Calculated properties

Ba2NiMoS6 (Fm-3m) was studied in AM05, where its density of electronic states g(E) within roughly 0.2 eV on either side of the Fermi level equals 0.651 states/eV per atom.
monoclinic barium bismuthate (C2/m) was studied in vdW-DF2 (remark: doubtful), where its density of electronic states g(E) within roughly 0.2 eV on either side of the Fermi level equals 0.132 states/eV per atom.
Pt₂MnGa (Fm-3m) (in the unit cell of Co₂MnGa) was studied in WC, where its density of electronic states g(E) within roughly 0.2 eV on either side of the Fermi level equals 0.640 states/eV per atom, its mean Fermi speed equals 4.231 10⁵ m/s, its spin polarisation of the electronic states near the Fermi level equals -38.74 % and its highest spin moment of any atom equals 3.052 μ_B.
Within r2SCAN meta-GGA, Nb2HfSi6 (C222) is found to have a density of electronic states g(E) within roughly 0.2 eV on either side of the Fermi level of 0.215 states/eV per atom.
Within DFT (PBE), TiTa₂Nb₂Ru₅ (P4/mmm) (under 2.5 GPa) is found to have a density of electronic states g(E) within roughly 0.2 eV on either side of the Fermi level of 0.913 states/eV per atom.
Hf₃Co₃Ge₂Si (P-6) was studied in DFT (PBE), where its density of electronic states g(E) within roughly 0.2 eV on either side of the Fermi level equals 0.624 states/eV per atom, its spin polarisation of the electronic states near the Fermi level equals 4.37 % and its highest spin moment of any atom equals 0.226 μ_B.
Pb₃SiSe (P3m1) was studied in vdW-DF-cx, where its density of electronic states g(E) within roughly 0.2 eV on either side of the Fermi level equals 0.509 states/eV per atom.
Within r2SCAN meta-GGA, ScVTe₄ (P-6m2) is found to have a density of electronic states g(E) within roughly 0.2 eV on either side of the Fermi level of 0.413 states/eV per atom, a spin polarisation of the electronic states near the Fermi level of 3.37 % and a highest spin moment of any atom of 1.232 μ_B.